First-principles data

compound & space group & case & theory & remark & result \\
\hline
LiTiRhSn & F$\bar{4}$3m & - & HSE06 hybrid DFT & - & atomic volume 15 Å3/atom \\
BeHg$_{2}$SSe$_{2}$ & Imm2 & - & PET-OMAD-S (machine-learned potential) & without LO-TO splitting & highest optical phonon frequency at Γ 477 cm⁻¹ \\
Ni$_{4}$CoSn & C2/m & - & GGA-PBEsol & - & formation energy -0.1 eV/atom \\
Pt$_{4}$Ni$_{3}$ & R3 & ferromagnetic order & BLYP & - & density of electronic states g(E) within roughly 0.4 eV on either side of the Fermi level 1.468 states/eV per atom; spin polarisation near the Fermi level -42.46 %; maximum spin magnetic moment on a single atom 0.756 Bohr magnetons \\